Simulation summary

| Formula | System | Functional | Remark | Result |
|---|---|---|---|---|
| transition state of the gas-phase protolysis Ir(MeCp)(cod) + CH3OH → Ir(CH3O)(cod) + MeCpH | singlet path; MeCpH: 1-methylcyclopentadiene, cod: 1,5-cyclooctadiene | ωB97X-D3(BJ) | - | magnitude of the imaginary frequency 781 cm-1; total Hirshfeld charge on the first reactant's atoms 0.06 e |
| InF3(01-12) | reaction InBr* + F* + HBr(g) → InBr2* + HF(g) at a top In atom (originally bonded to 6 F), 1.17 nm² cell | RPBE//r²SCAN+rVV10 | not checked against measurements; a state may be metastable | reaction energy of the ligand's uptake 0.14 eV |
| amorphous SiO$_{2}$ surface model (OH coverage = 4.1 nm⁻²) | band of the rock of CH2 bonded to C and N (mixed with the rock of CH3 bonded to C; 2 modes per cell) at the reacting site after the step O-H* + O-Hf(NEtMe)3* → (O)2Hf(NEtMe)2* + HNEtMe (earlier: Hf(NEtMe)4 binds at O-H and loses NEtMe as HNEtMe), 1.5 nm² surface cell | DFT-PBEsol | not checked against measurements; one small patch, and a learned potential made the glass; the product may have lower forms | infrared intensity (per cell, field normal to the surface) 0.6 km/mol |
| a-GaZnO (Ga:Zn = 1:5) | O atom (neighbours Zn at 1.96 Å (which has 4 O), Zn at 1.97 Å (4 O), Zn at 2.03 Å (3 O), Zn at 2.07 Å (4 O); 5.45 Å from the defect) at an O vacancy holding one H (charge 0; as H on metal; the missing O was bonded to 1 Ga and 2 Zn; nearest metals Ga at 1.6 Å, Zn at 2.1 Å, Zn at 2.9 Å, Zn at 3.1 Å and Zn at 3.5 Å) | DFT-r2SCAN | not checked against measurements; a learned potential made the glass; this form is never the stable one in HSE06 | isotropic ¹⁷O hyperfine coupling -50.4 MHz; principal ¹⁷O hyperfine value (smallest in size) -41.5 MHz; principal ¹⁷O hyperfine value (middle in size) -41.7 MHz; principal ¹⁷O hyperfine value (largest in size) -67.8 MHz |
| m-ZrO$_{2}$ (P21/c) with Si on 12.5% of cation sites, layered dopant ordering in contiguous cation planes normal to the polar-phase c axis | supercell of Zr$_{28}$Si$_{4}$O$_{64}$, σ$_{ij}$ = 0 for all components | r²SCAN+rVV10 | the monoclinic phase is strongly distorted | mean static permittivity (at fixed strain) 19.7; lowest principal static permittivity (at fixed strain) 16.5; middle principal static permittivity (at fixed strain) 19.5; highest principal static permittivity (at fixed strain) 23.1 |
| silicon-doped ZrO$_{2}$, antipolar orthorhombic phase (Pbca), dopant concentration 6.25% of cation sites | epitaxially strained to the (111) plane of the polar phase at -2% biaxial strain, in its own lowest-energy orientation, single Zr$_{30}$Si$_{2}$O$_{64}$ SQS | DFT-r2SCAN | not checked against measurements | shortest edge of the pseudocubic cell 5.019 Å; middle edge of the pseudocubic cell 5.086 Å; longest edge of the pseudocubic cell 5.215 Å |
| amorphous Al$_{2}$O$_{3}$ film surface with an areal OH density of 7.2/nm² | reaction O-H* + HfCl4 → O-HfCl3* + HCl at a full inhibitor layer of aniline (bound by aniline + OH* → C6H6N* + H2O; 4.5 per nm²), less one molecule per cell,, surface cell area 1.11 nm² | r²SCAN+rVV10 | not checked against measurements; a higher saddle may lie on the way; from a constrained structure, not a true saddle; one patch of a glass that a learned potential made; the slab has a lower form | transition-state energy (relative to the separated reactants) -0.50 eV; activation barrier (from the adsorbed state) 0.97 eV; shift of the transition-state energy by the inhibitor (inhibited less uninhibited surface, each at its best site) 1.19 eV |
| gas-phase dissociative electron attachment e⁻ + Hf(OMe)4(CO) → Hf(OMe)4⁻ + CO | - | B2GP-PLYP-D3(BJ)//ωB97X-D3(BJ) | not checked against measurements | thermochemical threshold energy at 0 K 0.94 eV |